formula & space group & case & method & remark & lowest q = 0 optical phonon frequency ν$_{opt}$ (minus sign if imaginary) [cm⁻¹] \\
\hline
Fe5CoNi2 & I4/mmm & - & MEAM (force field) & - & 122.2 \\
LiHg$_{2}$TlTe$_{4}$ & No. 121 & - & SG4 & - & 22.44 \\
MgZn$_{8}$ & No. 139 & - & PET-OMAD-S (machine-learned potential) & - & 56.37 \\
Os2PO5 & I41/amd & - & CHGNet 0.3.0 (machine-learned potential) & - & -142.3 \\
CoPtAgCu & No. 25 & - & DFT-PBEsol & - & 71.69 \\
MgTaCo$_{6}$ & No. 123 & - & DFT (r2SCAN) & - & 124.5 \\
Al$_{4}$B$_{3}$P$_{7}$ & No. 44 & - & DFT-PBEsol & - & 87.64 \\
HgZn$_{4}$SSe$_{4}$ & No. 119 & - & DFT-PBEsol & - & 22.69 \\
half-Heusler ZrPdPb & No. 216 & - & EAM (force field) & - & 114.1 \\
Ti$_{3}$Nb$_{2}$Cr$_{2}$ & No. 12 & - & MACE-MPA-0 (machine-learned potential) & - & 90.60 \\
CaY2ZrO6 & R3 & - & SevenNet-0+D3(BJ) (machine-learned potential) & - & 141.8 \\
C$_{28}$H$_{20}$N$_{2}$O$_{2}$S$_{2}$ & No. 14 & under an applied pressure of 1.5 GPa & r2SCAN+D3(BJ) & - & 38.40 \\
C10H8I2N2Pt & C2/c & at 2 GPa & r2SCAN+D3(BJ) & - & 17.73 \\
HfTa$_{4}$W$_{5}$ & No. 123 & - & PET-OMAD-S (machine-learned potential) & - & 37.67 \\
W$_{6}$AgSe$_{8}$ & No. 148 & - & GFN1-xTB (tight binding) & - & -37.21 \\
AgCd & No. 221 & (001)-plane biaxial strain: +2.25%, cell clamped out of plane & DFT-PBEsol & - & 120.4 \\
In4GaN5 & I-4 & - & DFT-PBEsol & - & 121.0 \\
V6CoSi7 & P4/mmm & - & PET-OMat-S (machine-learned potential) & - & 43.66 \\
La$_{3}$Al$_{15}$Ge$_{5}$O$_{37}$ & No. 9 & - & DFT-PBEsol & doubtful: the cell isn't fully relaxed & 38.92 \\
lithium metaarsenite & No. 11 & - & rev-vdW-DF2 & - & 32.88 \\
CO2 & Pbcn & at 4 GPa & vdW-DF3-opt2 & - & -42.03 \\
Gd$_{2}$Pt$_{5}$Si$_{2}$ & No. 123 & - & SevenNet-0 (machine-learned potential) & - & 53.08 \\
Ge$_{3}$STe$_{2}$ & No. 8 & - & PET-OMat-S (machine-learned potential) & - & 55.69 \\
FePtPdNi & P2/m & - & MACE-MPA-0 (machine-learned potential) & - & 69.42 \\